Computed values

Within hybrid DFT (HSE06), CrMgO4 (P21/c, no. 14) is found to have a Cr-site bond length averaged over the 4 nearest neighbours of 1.619 Å.